Calculated properties

When Ge7Si3 (Imm2, no. 44) is calculated with GFN1-xTB (tight binding), the Θ_D (elastic) is 346.3 K.
When Al5PAs3Sb (Imm2, no. 44) is calculated with PET-MAD-S 1.6+D3(BJ) (machine-learned potential), the Θ_D (elastic) is 374.4 K.
When FePd5 (Cm, no. 8) is calculated with EAM (force field), the Θ_D (elastic) is 297.1 K.
We ran GGA-PBEsol on YSiGeTaO8 (I-4) and found that its Θ_D (elastic) is 533.1 K.